First-principles data

Task: estimate the RPBE on r2SCAN geometries result for Sc substituting for Cu at the (111) coherent twin boundary in Cu in Fm-3m, #225 (remark: not checked against measurements).
Answer: segregation energy (on the site nearest the fault plane, negative if bound) -0.013 eV and segregation energy (on the lowest site near the fault, negative if bound) -0.017 eV

Task: estimate the rev-vdW-DF2 result for the reaction AlH3Br* → AlH3* + Br* on W(110) (remark: this method puts whole depositions too far uphill).
Answer: reaction energy (each species adsorbed separately) -0.25 eV

Task: estimate the ωB97X-D3(BJ) result for gaseous IO2 (name: iodine dioxide).
Answer: I-O distance (center to ligand) 1.781 Å and O-I-O angle 109 degrees

Q: What does HSE06 on r2SCAN+rVV10 geometries give for an isolated slab with 8 metal-atom layers built from bulk P42/nmc Hf0.5Zr0.5O2 in the (100) orientation (indexed on a 3.6 × 3.6 × 5.2 Å cell, Hf and Zr in alternate planes, with 1 × (O replaced by NH) on each face per 37 Å² cell) (remark: not checked against measurements; the film left that phase as it relaxed, and what it became depends on the search; sensitive to the arrangement of H; the k-mesh can miss a band edge)?
A: The ionisation energy (mean of both faces) is 5.87 eV, the electron affinity (mean of both faces) is 1.19 eV and the calculated band gap (counting any surface states) is 4.68 eV.

Task: estimate the HSE result for V_O in α-quartz GeO2 (charge +1, spin 1/2, about C1 symmetry, nucleus: O with 2 Ge at 1.74 to 1.75 Å, 3.33 Å from the atom with the most spin) (remark: this charge is never the stable one).
Answer: isotropic ¹⁷O hyperfine coupling a -7.01 MHz, axial ¹⁷O hyperfine coupling b (A∥ = a + 2b) -0.87 MHz, quadrupole coupling eQVzz/h of ¹⁷O -7.51 MHz, field-gradient asymmetry η 0.62, net spin on the atom (in its Voronoi cell) 0.013 electrons and net s spin on the atom (in its PAW sphere) 0.001 electrons

Task: estimate the HSE06 on r2SCAN geometries result for an O atom (bonded to 3 Ga at 1.88 to 1.91 Å) in amorphous Ga2O3 (defect-free, quenched sample 2) (remark: such values missed their lab check; a learned potential made the glass).
Answer: quadrupole coupling C_Q of ¹⁷O 5.07 MHz

Task: estimate the PBE0-D3(BJ)/SMD//B3LYP-D4 with no outer waters result for the aqueous conversion of [Zn(N2H4)(H2O)5]²⁺ (octahedral, singlet, ligand bound by 1 amine N) to [Zn(N2H4)(H2O)4]²⁺ (trigonal bipyramidal, singlet, ligand bound by 1 amine N) (balanced by liquid water; ligand, in any protonation state: hydrazine) (remark: not checked against measurements).
Answer: standard Gibbs energy change at 25 °C 4.7 kJ/mol

Q: What does PBE0-D3(BJ)//ωB97X-D3(BJ) give for the gas-phase DEA reaction CrF5 + e⁻ → CrF4⁻ + F (remark: not checked against measurements)?
A: The thermochemical threshold energy at 0 K is -2.09 eV.